Simulation summary

crystal  space group  system  functional  remark  result
CaYSeS  P4/mmm  superlattice, 3/3 stacking  hybrid DFT (HSE06)  -  DOS within ~0.4 eV of E_F 0.266 states/eV per atom
Ti4In  Immm  -  WC  -  DOS within ~0.4 eV of E_F 1.344 states/eV per atom
BaBiN3  Pm-3m  -  DFT-PBEsol  -  DOS within ~0.4 eV of E_F 1.011 states/eV per atom
TaNb  R-3m  -  vdW-DF-cx  -  DOS within ~0.4 eV of E_F 0.956 states/eV per atom
BaCaPt4Bi2Sb2  Pm  superlattice, 1/1 stacking  mBEEF  -  DOS within ~0.4 eV of E_F 0.478 states/eV per atom
BaSiGe  P2/m  superlattice, 1/1 stacking  MS2  -  DOS within ~0.4 eV of E_F 0.204 states/eV per atom
Co2PtPdSi2  P-4m2  -  PBEsol+SOC  -  DOS within ~0.4 eV of E_F 0.651 states/eV per atom
NbMoS4  R-3m  superlattice, 1/1 stacking  GFN1-xTB (tight binding)  doubtful: it relaxed to a cell whose proportions differ from the given one's by over 8%  DOS within ~0.4 eV of E_F 0.771 states/eV per atom
MnPtNi6  P4/mmm  superlattice, 2/2 stacking  OFR2  -  DOS within ~0.4 eV of E_F 1.133 states/eV per atom; spin polarisation near the Fermi level -28.97 %; largest atomic spin magnetic moment 3.399 μ_B
PdPtNi6  P-6m2  superlattice, 1/1 stacking  DFT (r2SCAN)  -  DOS within ~0.4 eV of E_F 1.173 states/eV per atom; spin polarisation near the Fermi level -75.26 %; largest atomic spin magnetic moment 0.851 μ_B
TaMoVCrC2  Pm  2 + 2 superlattice  r2SCAN+rVV10  -  DOS within ~0.4 eV of E_F 0.610 states/eV per atom
CuAuAgIn  Pmm2  superlattice, 1/1 stacking  DFT (r2SCAN)  -  DOS within ~0.4 eV of E_F 0.294 states/eV per atom
HfTaTeSSe2  Pm  superlattice, 1/1 stacking  r2SCAN+rVV10  -  DOS within ~0.4 eV of E_F 0.428 states/eV per atom
MoRuCo  P6_3/mmc  -  DFT-PBEsol  doubtful: the average over energy may be far from the value at the Fermi level itself, and can even change the other way  DOS within ~0.4 eV of E_F 0.757 states/eV per atom
AgAuAl2  P-1  2 + 2 superlattice  DFT (r2SCAN)  -  DOS within ~0.4 eV of E_F 0.204 states/eV per atom
TaNbWAl  P4mm  superlattice, 1/1 stacking  DFT (r2SCAN)  -  DOS within ~0.4 eV of E_F 0.572 states/eV per atom